Simulation summary

A Ga atom (bonded to 5 O; to 6 O without the defect; 2.73 Å from the defect) at interstitial H (charge +1; as a hydroxyl; nearest metals Zn at 2.5 Å, Ga at 2.7 Å, In at 2.8 Å, Zn at 2.9 Å and Zn at 3.0 Å) in underdense amorphous InGaZnO$_{4}$ of density 5.53 g/cm³ was studied in r2SCAN (remark: such values missed their lab check; a learned potential made the glass), where its quadrupole coupling C_Q of ⁷¹Ga equals -33.7 MHz and its field-gradient asymmetry η equals 0.07.

Within LAK on r2SCAN geometries, a Ga atom (with a share of the trapped electrons; neighbours O at 1.83, 1.90 and 1.91 Å; nearest metal In at 2.64 Å; 2.0 Å from the defect) at an O vacancy (charge 0; the missing O was bonded to 3 In and 1 Ga; nearest metals In at 1.3 Å, Ga at 2.0 Å, In at 2.4 Å, In at 2.5 Å and Zn at 3.1 Å) in amorphous In-Ga-Zn oxide (In:Ga:Zn = 1:2:1) (remark: such values missed their lab check; a learned potential made the glass) is found to have a quadrupole coupling C_Q of ⁷¹Ga of 19.3 MHz and a field-gradient asymmetry η of 0.26.

Within r2SCAN, a Ga atom (neighbours O at 1.81, 1.82 and 1.84 Å; H at 1.67 Å; nearest metal In at 3.12 Å; 1.66 Å from the defect) at an O vacancy holding two H (charge +2; as one H on metal and a hydroxyl; the missing O was bonded to 2 In and 1 Ga; nearest metals Ga at 1.7 Å, In at 2.1 Å, Zn at 3.2 Å, In at 3.3 Å and Zn at 3.4 Å) in non-crystalline In–Ga–Zn oxide with [In]:[Ga]:[Zn] = 5:1:6 (remark: such values missed their lab check; a learned potential made the glass) is found to have a quadrupole coupling C_Q of ⁷¹Ga of 16.6 MHz and a field-gradient asymmetry η of 0.63.

Within LAK on r2SCAN geometries, a Ga atom (bonded to 4 O; 3.51 Å from the defect) at an O vacancy (charge 0; the missing O was bonded to 4 Zn; nearest metals Zn at 1.7 Å, Zn at 1.8 Å, Zn at 2.0 Å, Zn at 2.1 Å and Zn at 2.8 Å) in non-crystalline In–Ga–Zn oxide with [In]:[Ga]:[Zn] = 1:1:4 (remark: such values missed their lab check; a learned potential made the glass) is found to have a quadrupole coupling C_Q of ⁷¹Ga of 17.0 MHz.

A Ga atom (bonded to 4 O; 3.73 Å from the defect) at interstitial H (charge +1; as a hydroxyl; nearest metals Ga at 2.4 Å, Ga at 2.5 Å, Ga at 2.6 Å, Ga at 2.7 Å and Ga at 3.2 Å) in amorphous form of Ga$_{2}$O$_{3}$ was studied in LAK on r2SCAN geometries (remark: such values missed their lab check; a learned potential made the glass), where its quadrupole coupling C_Q of ⁷¹Ga equals -15.6 MHz.

Within r2SCAN, a Ga atom (bonded to 4 O; 3.39 Å from the defect) at an O vacancy (charge 0; the missing O was bonded to 2 In and 1 Ga; nearest metals In at 1.7 Å, In at 1.8 Å, Ga at 2.4 Å, In at 3.0 Å and Ga at 3.4 Å) in non-crystalline In–Ga–Zn oxide with [In]:[Ga]:[Zn] = 3:2:1 (remark: such values missed their lab check; a learned potential made the glass) is found to have a quadrupole coupling C_Q of ⁷¹Ga of 15.4 MHz and a field-gradient asymmetry η of 0.64.

A Ga atom (bonded to 4 O; 2.89 Å from the defect) at interstitial H (charge -1; as H on metal; nearest metals Ga at 1.6 Å, Zn at 1.8 Å, Ga at 2.9 Å, Ga at 3.2 Å and Zn at 3.2 Å) in non-crystalline Ga-Zn oxide of metal composition Ga:Zn = 2:1 was studied in HSE06 on r2SCAN geometries (remark: such values missed their lab check; a learned potential made the glass; usually not the lowest form at this charge; includes a lasting rearrangement of the glass), where its quadrupole coupling C_Q of ⁷¹Ga equals -28.2 MHz.

A Ga atom (bonded to 4 O; 2.97 Å from the defect) at an O vacancy holding one H (charge +1; as H on metal; the missing O was bonded to 2 Ga and 2 Zn; nearest metals Zn at 1.8 Å, Zn at 2.0 Å, Ga at 2.5 Å, Zn at 3.0 Å and Ga at 3.0 Å) in amorphous Ga-Zn oxide (Ga:Zn = 1:1) was studied in r2SCAN (remark: such values missed their lab check; a learned potential made the glass), where its quadrupole coupling C_Q of ⁷¹Ga equals 28.3 MHz and its field-gradient asymmetry η equals 0.57.

Within r2SCAN, a Ga atom (bonded to 4 O; 2.59 Å from the defect) at interstitial H (charge -1; as a hydroxyl; nearest metals Zn at 2.6 Å, Ga at 2.6 Å, Ga at 2.7 Å, In at 3.3 Å and In at 3.3 Å) in amorphous In-Ga-Zn oxide (In:Ga:Zn = 1:3:2) (remark: such values missed their lab check; a learned potential made the glass; metals trap two of the electrons, and in HSE06 such forms are almost never as stable as charge +1) is found to have a quadrupole coupling C_Q of ⁷¹Ga of 10.4 MHz and a field-gradient asymmetry η of 0.79.

Within r2SCAN, a Ga atom (bonded to 4 O; 3.48 Å from the defect) at interstitial H (charge -1; as a hydroxyl; nearest metals Ga at 2.5 Å, Ga at 2.7 Å, In at 2.8 Å, In at 3.0 Å and Ga at 3.2 Å) in non-crystalline In–Ga–Zn oxide with [In]:[Ga]:[Zn] = 2:3:1 (remark: such values missed their lab check; a learned potential made the glass; it may ionize in a larger cell; metals trap two of the electrons, and in HSE06 such forms are almost never as stable as charge +1) is found to have a quadrupole coupling C_Q of ⁷¹Ga of -13.0 MHz and a field-gradient asymmetry η of 0.76.

A Ga atom (bonded to 4 O at 1.83 to 1.88 Å) in non-crystalline In–Ga–Zn oxide with [In]:[Ga]:[Zn] = 1:4:1 (defect-free, quenched sample 1) was studied in LAK on r2SCAN geometries (remark: such values missed their lab check; a learned potential made the glass), where its quadrupole coupling C_Q of ⁷¹Ga equals 13.8 MHz.

Within r2SCAN with semicore states, a Ga atom (bonded to 4 O at 1.80 to 1.86 Å) in non-crystalline In–Ga–Zn oxide with [In]:[Ga]:[Zn] = 1:1:2 (defect-free, quenched sample 5) (remark: such values missed their lab check; a learned potential made the glass) is found to have a quadrupole coupling C_Q of ⁷¹Ga of -13.9 MHz.

A Ga atom (neighbours O at 1.91, 1.93, 2.00 and 2.10 Å; H at 1.57 Å; nearest metal Ga at 3.09 Å; 1.57 Å from the defect) at an O vacancy holding one H (charge -1; as H on metal; the missing O was bonded to 1 In and 2 Ga; nearest metals Ga at 1.9 Å, In at 2.0 Å, Ga at 2.4 Å, Ga at 3.4 Å and Ga at 3.6 Å) in non-crystalline In-Ga oxide of metal composition In:Ga = 1:5 was studied in r2SCAN (remark: such values missed their lab check; a learned potential made the glass; metals trap two of the electrons, and in HSE06 such forms are almost never as stable as charge +1; the sign means little, as η is near 1), where its quadrupole coupling C_Q of ⁷¹Ga equals -20.4 MHz and its field-gradient asymmetry η equals 0.92.

A Ga atom (bonded to 5 O; 4.00 Å from the defect) at an O vacancy (charge 0; the missing O was bonded to 2 In and 2 Zn; nearest metals In at 1.3 Å, In at 1.8 Å, Zn at 2.3 Å, Zn at 2.7 Å and Ga at 3.5 Å) in non-crystalline In–Ga–Zn oxide with [In]:[Ga]:[Zn] = 2:1:1 was studied in HSE06 on r2SCAN geometries (remark: such values missed their lab check; a learned potential made the glass; includes a lasting rearrangement of the glass; the sign means little, as η is near 1), where its quadrupole coupling C_Q of ⁷¹Ga equals -19.7 MHz.

Within r2SCAN, a Ga atom (bonded to 4 O; 2.40 Å from the defect) at an O vacancy (charge +2; the missing O was bonded to 2 In and 1 Ga; nearest metals In at 2.1 Å, Ga at 2.4 Å, In at 2.8 Å, In at 3.1 Å and In at 3.5 Å) in non-crystalline In-Ga oxide of metal composition In:Ga = 3:1 (remark: such values missed their lab check; a learned potential made the glass; includes a lasting rearrangement of the glass) is found to have a quadrupole coupling C_Q of ⁷¹Ga of 18.1 MHz and a field-gradient asymmetry η of 0.11.